Computed values

We ran PBE on a neutral missing Hf atom (14-fold site) in Hf6NiSb2 in P31m (27 atoms per supercell) and found that its largest atomic shift in the host crystal is 0.164 angstrom.
We ran PBEsol on F substituting for H in cubic titanium hydride (1 out of 16) and found that its near-Fermi-level density of states (DOS, window half-width ≈ 0.4 eV) is 0.528 states/eV per atom.
We ran PBEsol on a neutral missing Co atom (6-fold site) in Fe3Co3O8 in R-3m (28 atoms per supercell) and found that its near-Fermi-level density of states (DOS, window half-width ≈ 0.4 eV) is 0.752 states/eV per atom, its spin polarisation of the electronic states near the Fermi level is -70.93 %, its total magnetization of the cell is 21 μB and its largest local spin magnetic moment μ_spin is 2.303 μB.
We ran PET-OMAD-S+D3(BJ) (machine-learned potential) on Mg4AsBr5 in P-62m and found that its mean atomic volume is 27.4 Å3/atom.
When a neutral La-on-Cd antisite in CaLaCd2 in Fm-3m (32-atom cell) is calculated with r²SCAN, the near-Fermi-level density of states (DOS, window half-width ≈ 0.4 eV) is 0.754 states/eV per atom.
We ran AM05 on PdNiSi2 in Pmn21 (remark: doubtful) and found that its near-Fermi-level density of states (DOS, window half-width ≈ 0.2 eV) is 0.238 states/eV per atom.
When Li2CuGe in F-43m is calculated with PET-MAD-S 1.6 (machine-learned potential), the mean atomic volume is 12.9 Å3/atom.
We ran rSCAN on a neutral missing N atom (site 2 of 3) in Hf3Zr2N5 in Immm (30 atoms per supercell) and found that its near-Fermi-level density of states (DOS, window half-width ≈ 0.4 eV) is 0.294 states/eV per atom.
When Si substituting for As in Mg6As2BiSb in Fmm2 (1 in 10) is calculated with PBE, the a-axis length is 8.734 angstrom, the cell length b is 9.399 angstrom, the lattice constant c is 13.32 angstrom, the ⟨d⟩ from the doped site to its 6 NNs is 2.651 angstrom and the ΔV/V (per-atom volumes) is -0.205 %.
We ran MACE-MPA-0 (machine-learned potential) on Sn4SiGeN8 in Pm and found that its polycrystalline shear modulus in the Voigt-Reuss-Hill approximation is 38.58 GPa, its modulus of elasticity (Hill average) is 106.0 GPa, its νH is 0.373 and its estimated Vickers hardness (empirical correlation) is 5.826 GPa.
When a neutral Ge vacancy (next to 1 Ge and 3 P) in NaGe3P3 in Pmc21 (28-atom cell, from the pure elements) is calculated with LDA (remark: doubtful: it includes the strain energy of another functional's geometry), the E_form is 2.20 eV.
Measurements on the (110) surface of ZnTe (F-43m) find a surface energy of 0.56 J/m² ((110) face, fracture energy, fracture experiments). When a (110)-oriented surface of zinc telluride in F-43m (19.3 Å thick) is calculated with PBE+D3(BJ) (remark: doubtful: it includes the strain energy of another functional's geometry), the surface energy σ is 0.47 J/m^2.